DFT results

We ran DFT (r2SCAN) on Sc2In2GaN5 (space group R-3m) and found that its lowest optical phonon at the zone centre (negative if imaginary) is 77.34 cm⁻¹, its mean electronic relative permittivity is 8.302, its long-wavelength refractive index (mean over directions) is 2.881 and its birefringence (extraordinary less ordinary index) is -0.056.
We ran DFT (PBEsol) on monoclinic Sc$_6$Sb$_2$PS$_3$ (space group C2/m) and found that its density of states within about 0.4 eV of the Fermi level is 0.416 states/eV per atom, its shear modulus (Hill average) is 53.81 GPa, its Young's modulus (Hill average) is 134.4 GPa, its Poisson's ratio (Hill average) is 0.249, its longitudinal speed of sound in a polycrystal is 5.967 km/s and its transverse speed of sound in a polycrystal is 3.451 km/s.
We ran HSE06+D3 on monoclinic Br$_2$ICl (space group C2/m) ((001) biaxial strain, ε = -1.5%) and found that its longest distance from Br to its first shell of neighbours is 2.706 Å and its strain normal to the (001) plane is 1.424 %.
When monoclinic La$_3$Y$_3$Bi$_3$Te$_2$Se (space group Cm) (at 2 gigapascals) is calculated with DFT (r2SCAN), the lowest optical phonon at the zone centre (negative if imaginary) is 51.72 cm⁻¹.